When Ba₂CaPo₃ [P3̄m1] is calculated with r2SCAN+rVV10 shifted to the HSE06 gap, the real part of the refractive index at 589 nm with the electric field perpendicular to c is 2.92 and the refractive index along the c axis at 589 nm is 2.97.
When At₂ClLi₃ [Imm2] is calculated with r2SCAN+rVV10 shifted to the HSE06 gap, the real part of the refractive index for E ∥ a at 589 nm is 1.91, the refractive index at 589 nm for light polarized along b is 1.92 and the refractive index along the c axis at 589 nm is 1.92.